compound  space group  case  functional  remark  result  experimental value
titanium(III) bromide  -  2D sheet  RPBE  -  maximum site-projected spin moment 1.137 μ_B  -
GaScN2  P3m1  (11-20) face, 10.1 Å film  optB86b-vdW  -  CBM depth below vacuum 2.71 eV  -
SiSSe  P3m1  -  r²SCAN+D3(BJ)  -  reciprocal of the direction-averaged inverse hole effective mass 0.542 m_e  -
SnC3O8  C2  Ge at the C position (site 2 of 2), 1 in 6  MACE-MPA-0 (machine-learned potential)  -  ΔE_sub -2.64 eV  -
Ga2AlAsSb2  Imm2  (010) surface, 8.5 Å film  MACE-MPA-0 (machine-learned potential)  -  surface energy per unit area 0.46 J/m2  -
corundum-type In2O3  R-3c  (0001) surface, 9.8 Å film  HSE06@PBE  -  ionization energy 7.62 eV  In2O3 (Ia-3): ionisation energy = 8.15 eV
ZrTiO4  Pmma  (100) surface, 9.7 Å film  r2SCAN  -  surface energy per unit area 0.94 J/m2  -
rhombohedral cesium trichlorogermanate  -  (11-20) face, 3.9 Å film  PBEsol  doubtful: it includes the strain energy of another functional's geometry  surface energy per unit area 0.11 J/m2  -
CsAg3S2  C2/m  (100) surface, 7.3 Å film  PET-OMAD-S+D3(BJ) (machine-learned potential)  -  surface energy per unit area 0.88 J/m2  -
In5Ga3N8  P-4  neutral H interstitial, 32-atom cell, from the pure elements  PBE+D3  doubtful: it includes the strain energy of another functional's geometry  ΔEf 0.94 eV  -
D019 SnTi3  -  (0001) face, 7.0 Å film  PBE  -  calculated bandgap energy 0.00 eV  -
ZrHf2CN2  Pm  -  PBEsol  -  mean density of states in a window of roughly ±0.4 eV centred on EF 0.264 states/eV per atom; mixing enthalpy with respect to P21/m Hf3CN2 and P21/m Zr3CN2 -0.033 meV per atom  -
TiTaC2  P4/mmm  (1 1 0) face, 6.6 Å film  PBEsol  -  electron work function 3.73 eV  -
V2NbTaO10  P1  -  PBEsol  -  electron effective mass m* 1.28 m_e  -
indium metal  Cmce  (0 0 1) face, 5.1 Å film  LDA  doubtful  mean density of states in a window of roughly ±0.2 eV centred on EF 0.532 states/eV per atom  -
Mo3WS4Se4  Pm  neutral Se-site vacancy (site 4 of 4), 24-atom cell, from the pure elements  MACE-MPA-0 (machine-learned potential)  doubtful: it includes the strain energy of another functional's geometry  ΔEf 2.13 eV  -
titanium disulphide  P-3m1  2D sheet, 4 layers  vdW-DF2  doubtful: the average over energy may be far from the value at the Fermi level itself, and can even change the other way  mean density of states in a window of roughly ±0.2 eV centred on EF 0.136 states/eV per atom  -
infinite-layer CuCaO2  -  Sr at the Ca position, 1 in 8  PBE  doubtful: it includes the strain energy of another functional's geometry  ΔE_sub 0.24 eV  -
Pd3P  Pnma  (010) surface, 3.7 Å film  PBEsol  -  surface energy per unit area 1.60 J/m2  -
SnGe15  P3m1  neutral Ge-site vacancy (site 3 of 15), 48-atom cell  PBEsol  -  total magnetization of the cell 0.082 μ_B; maximum site-projected spin moment 0.005 μ_B  -
Ge3C  R3m  -  PET-OMat-S (machine-learned potential)  -  V/N 17.6 A^3/atom  -
Co2RhRu2  R3m  (11-20) face, 6.5 Å film  PBEsol  -  surface energy per unit area 2.91 J/m2  -
ramsdellite manganese(IV) oxide  Pnma  (0 0 1) face, 6.9 Å film  PBE  not the ground state  surface energy per unit area 0.61 J/m2  -
Cu2CaO3  Pmmn  -  PBE+D3(BJ)  -  mean density of states in a window of roughly ±0.4 eV centred on EF 0.291 states/eV per atom  -